First-principles data

- 1T-PtS2 in P-3m1: r²SCAN+rVV10 bulk modulus 50 GPa